Simulation summary

Calculations on P2 Ru2 Yb1 [I4/mmm] with r2SCAN meta-GGA yield a Drude plasma frequency of 3.82 eV, a r.m.s. Fermi speed of 4.41 ×10⁵ m/s, a ρ·λ of 15.2 ×10⁻¹⁶ Ω m², a min. plasma freq. of 3.47 eV, a Drude plasma energy (maximum over directions) of 4.43 eV and a resistivity–mean free path product along the best axis of 11.2 ×10⁻¹⁶ Ω m². Calculations on Cr2 Ir1 V8 [C2/m] with r2SCAN meta-GGA yield a Drude plasma frequency of 4.41 eV, a r.m.s. Fermi speed of 3.34 ×10⁵ m/s, a ρ·λ of 9.49 ×10⁻¹⁶ Ω m², a min. plasma freq. of 4.06 eV, a Drude plasma energy (maximum over directions) of 4.78 eV and a resistivity–mean free path product along the best axis of 8.23 ×10⁻¹⁶ Ω m². With r2SCAN meta-GGA, we obtain for Ga6 Y1 [P4/nbm] a Drude plasma frequency of 4.68 eV, a r.m.s. Fermi speed of 10.9 ×10⁵ m/s, a ρ·λ of 26.3 ×10⁻¹⁶ Ω m², a min. plasma freq. of 2.93 eV, a Drude plasma energy (maximum over directions) of 5.34 eV and a resistivity–mean free path product along the best axis of 21.0 ×10⁻¹⁶ Ω m². With r2SCAN meta-GGA, we obtain for Au1 La4 Rh3 [Pmm2] a Drude plasma frequency of 3.75 eV, a r.m.s. Fermi speed of 4.79 ×10⁵ m/s, a ρ·λ of 17.5 ×10⁻¹⁶ Ω m², a min. plasma freq. of 3.32 eV, a Drude plasma energy (maximum over directions) of 4.02 eV and a resistivity–mean free path product along the best axis of 15.7 ×10⁻¹⁶ Ω m².